Calculations on triclinic TeSe [P1, No. 1] with PET-OMAD-S (machine-learned potential) yield a ΔE$_f$ of -0.02 eV/atom.
Calculations on Ru12Al2Ge [I4/m] with TM (remark: doubtful: it includes the strain energy of another functional's geometry) yield a ΔE$_f$ of -0.05 eV/atom.
Calculations on hexagonal intermetallic ZrTaGa$_4$ [P6/mmm, No. 191] with r²SCAN+SOC yield a ΔE$_f$ of -0.20 eV/atom.
With SCAN, we obtain for WTiS2Se2 [P3m1] (remark: doubtful: it includes the strain energy of another functional's geometry) a ΔE$_f$ of -0.87 eV/atom.
With PBEsol, we obtain for monoclinic intermetallic Hf$_3$RhCo$_4$Ir$_4$ [P2/m, No. 10] a ΔE$_f$ of -0.52 eV/atom.
Calculations on Cd3HgS2Te2 [Pm] with LDA yield a ΔE$_f$ of -0.40 eV/atom.
Calculations on Y2Pt5Si2 [P4/mmm] with vdW-DF3-opt2 yield a ΔE$_f$ of -1.10 eV/atom.
Calculations on hexagonal intermetallic V$_3$Co [P6$_3$/mmc, No. 194] with PET-OMat-S (machine-learned potential) yield a ΔE$_f$ of 0.09 eV/atom.
Calculations on orthorhombic Be$_2$HgZnSeTe$_3$ [Pmm2, No. 25] with r²SCAN yield a ΔE$_f$ of -0.46 eV/atom.
With SevenNet-0 (machine-learned potential), we obtain for rhombohedral Ga$_4$Al$_3$P$_3$Sb$_4$ [R3m, No. 160] a ΔE$_f$ of -0.25 eV/atom.
Calculations on tetragonal intermetallic ZnZr$_4$In$_5$ [P4/mmm, No. 123] with PBEsol yield a ΔE$_f$ of -0.26 eV/atom.
Calculations on orthorhombic MgCdSTe [Amm2, No. 38] with HSE06 (remark: doubtful: it includes the strain energy of another functional's geometry) yield a ΔE$_f$ of -0.75 eV/atom.
With MACE-MPA-0 (machine-learned potential), we obtain for Hf4InC2Sb [P-6m2] a ΔE$_f$ of -0.78 eV/atom.
Calculations on AlBNP [P3m1] with PET-MAD-S 1.6 (machine-learned potential) yield a ΔE$_f$ of -0.63 eV/atom.
Calculations on C7H4I2Se [P21/m] with r²SCAN+D3(BJ) yield a ΔE$_f$ of 0.18 eV/atom.
Calculations on trigonal barium cadmium gold arsenide (BaCdAu$_2$As$_2$) [P$\bar{3}$m1, No. 164] with LDA (remark: doubtful: it includes the strain energy of another functional's geometry) yield a ΔE$_f$ of -0.44 eV/atom.
Calculations on Cd4MnSe4Te [I-4] with PBEsol yield a ΔE$_f$ of -0.46 eV/atom.
With BEEF-vdW, we obtain for Zr4SiN5 [R-3m] a ΔE$_f$ of -1.20 eV/atom.
Calculations on monoclinic PbSi$_4$O$_9$ [C2, No. 5] with SCAN+rVV10 yield a ΔE$_f$ of -2.82 eV/atom.
Calculations on trigonal hafnium platinum sulfide (Hf$_2$PtS$_6$) [P$\bar{3}$m1, No. 164] with r²SCAN+rVV10 (remark: doubtful: it includes the strain energy of another functional's geometry) yield a ΔE$_f$ of -1.43 eV/atom.
Calculations on orthorhombic Na$_2$CdGeSe$_2$Te$_2$ [Fmm2, No. 42] with PBEsol yield a ΔE$_f$ of -0.48 eV/atom.
With r²SCAN, we obtain for double perovskite Ba2CoWO6 a ΔE$_f$ of -2.62 eV/atom.
Calculations on rhombohedral Sr$_4$N$_2$BrI [R$\bar{3}$m, No. 166] with MACE-MPA-0 (machine-learned potential) yield a ΔE$_f$ of -1.28 eV/atom.
Calculations on monoclinic hafnium aluminum carbide (Hf$_2$Al$_2$C$_3$) [C2/m, No. 12] with vdW-DF3-opt1 (remark: doubtful: it includes the strain energy of another functional's geometry) yield a ΔE$_f$ of -0.45 eV/atom.
With r²SCAN, we obtain for hexagonal scandium platinum selenide (Sc$_6$PtSe$_2$) [P$\bar{6}$2m, No. 189] a ΔE$_f$ of -1.09 eV/atom.
With BEEF-vdW, we obtain for Mg3Hg2Zn3S8 [P3m1] (remark: doubtful: it includes the strain energy of another functional's geometry) a ΔE$_f$ of -0.88 eV/atom.
With r²SCAN+D3(BJ), we obtain for tetragonal Bi$_3$S$_3$Te$_2$ [I4/mmm, No. 139] a ΔE$_f$ of -0.09 eV/atom.
With PBEsol, we obtain for tetragonal Ga$_8$P$_7$Sb [I$\bar{4}$2m, No. 121] a ΔE$_f$ of -0.34 eV/atom.
Calculations on orthorhombic intermetallic Nb$_4$Ga$_3$Al [Pmm2, No. 25] with PBEsol yield a ΔE$_f$ of -0.35 eV/atom.
With LDA, we obtain for monoclinic cobalt hafnium zirconium sulfide (Co$_2$HfZr$_2$S$_8$) [C2/m, No. 12] (remark: doubtful: it includes the strain energy of another functional's geometry) a ΔE$_f$ of -1.27 eV/atom.
Calculations on orthorhombic barium bismuth oxide (Ba$_2$Bi$_2$O$_7$) [Imma, No. 74] with PBEsol yield a ΔE$_f$ of -1.78 eV/atom.
With PBEsol, we obtain for tetragonal cesium nickel hydride (Cs$_2$NiH$_4$) [I4/mmm, No. 139] a ΔE$_f$ of -0.21 eV/atom.